GGA-PBEsol predicts that rubidium fluosilicate (space group Fm-3m, No. 225) (ε_[111] = +1%, uniaxial) has a lattice constant a of 8.418 Å, a density of 3.486 g/cm³, a mean distance to the nearest neighbour of 1.990 Å, a shortest distance from Rb to its first shell of neighbours of 2.991 Å, a longest distance from Rb to its first shell of neighbours of 3.019 Å and a mean transverse strain of -0.306 %. In the lab, unstrained Rb2SiF6 (Fm-3m) shows a density of 3.34 g/cm³. In the lab, unstrained Rb2SiF6 (K2PtCl6 type, Fm-3m) shows a = 8.45 Å.

GGA-PBEsol predicts that ScInGa2O6 (space group R3) (+1% uniaxial strain along [1-100]) has a lattice constant a of 5.254 Å, a lattice constant c of 13.75 Å, a density of 6.032 g/cm³, a mean distance to the nearest neighbour of 1.970 Å, a shortest distance from In to its first shell of neighbours of 2.110 Å and a longest distance from In to its first shell of neighbours of 2.261 Å.

GGA-PBE gives InAuCs2Br6 (space group Fm-3m, No. 225) (at 1 GPa) a lattice constant a of 11.04 Å, a density of 5.213 g/cm³, a mean distance to the nearest neighbour of 2.987 Å, a shortest distance from Cs to its first shell of neighbours of 3.904 Å, a longest distance from Cs to its first shell of neighbours of 3.904 Å and a change in volume of -3.466 %.

GGA-PBEsol gives VCrO3 (space group R3c, No. 161) (ε_biax = +0.5% in the (0001) plane) a lattice constant a of 4.842 Å, a lattice constant c of 13.87 Å, a density of 5.341 g/cm³, a mean distance to the nearest neighbour of 1.940 Å, a shortest distance from V to its first shell of neighbours of 1.937 Å and a longest distance from V to its first shell of neighbours of 2.008 Å.

PBE+U gives Cr3TlF10 (space group Fm-3m, No. 225) a lattice constant a of 10.91 Å.

GGA-PBEsol predicts that SnSrRb2IBr5 (space group Pmmm, No. 47) (at 2 GPa) has a lattice constant a of 5.644 Å, a lattice constant b of 5.924 Å, a lattice constant c of 11.33 Å, a density of 3.962 g/cm³, a mean distance to the nearest neighbour of 3.054 Å and a shortest distance from Rb to its first shell of neighbours of 3.890 Å.

PBE+D3(BJ) gives MoWS2Se2 (space group P3m1, No. 156) a lattice constant a of 3.214 Å, a lattice constant c of 12.45 Å, a density of 7.484 g/cm³, a mean distance to the nearest neighbour of 2.448 Å, a shortest distance from S to its first shell of neighbours of 2.406 Å and a longest distance from S to its first shell of neighbours of 2.413 Å.

GGA-PBEsol predicts that TiTa3Co8 (space group P-4m2) (-1% biaxial strain in the (001) plane) has a lattice constant a of 4.631 Å, a lattice constant c of 6.676 Å, a density of 12.32 g/cm³, a mean distance to the nearest neighbour of 2.445 Å, a shortest distance from Ti to its first shell of neighbours of 2.718 Å and a longest distance from Ti to its first shell of neighbours of 2.833 Å.